{"formula": "BaGa₂O₄ (barium gallium oxide)", "sg": "P6₃, No. 173", "case": "(0001) face", "xc": "r2SCAN", "E_surf [J m⁻²]": 0.97}
{"formula": "MnSnSb", "sg": "Fmmm", "xc": "r2SCAN", "ΔHf [eV/atom]": 0.02}
{"formula": "Ga₂CuAsTe₂", "sg": "I-4m2, No. 119", "xc": "r2SCAN", "bulk modulus B0 [GPa]": 60}
{"formula": "intermetallic ZrZn", "sg": "Pm-3m, No. 221", "xc": "r2SCAN", "crystallographic density Dx [g/cm^3]": 7.09, "E_hull (compound itself excluded from the hull) [meV per atom]": -29, "cohesive energy per atom [eV/atom]": 3.90, "electronic density of states at the Fermi level N(EF) [per eV per atom]": 0.16}